hexagonal MnZn₃ (space group P6₃/mmc) / r²SCAN / crystal density: 7.46 g/cm^3 / energy relative to the most stable decomposition products: -17 meV per atom / cohesive energy of the solid: 2.01 eV atom⁻¹ / total DOS at the Fermi energy: 0.39 per eV per atom
tetragonal KMnO₂ (space group I-42d) / r²SCAN / maximum atomic magnetic moment μ_max: 2.95 Bohr magnetons / μ_0M_s: 0.00 T / energy change from FM to the most stable non-FM ordering: -80 meV per magnetic atom
monoclinic Ba₃MoOSe₄ (space group C2/m) / r²SCAN (remark: the magnetic order is undecided) / maximum atomic magnetic moment μ_max: 0.22 Bohr magnetons / μ_0M_s: 0.00 T / unsigned degree of spin polarisation at EF: 0.00 % / energy change from FM to the most stable non-FM ordering: -1 meV per magnetic atom
(100)-oriented orthorhombic NdMo₂O₇ surface (space group Cmcm) / r²SCAN / specific surface energy: 0.1 J/m²